Simulation summary

calcium hafnate (CaHfO<sub>3</sub>) (Cmcm, No. 63) | mBEEF | computed E<sub>g</sub>^dir: 3.956 eV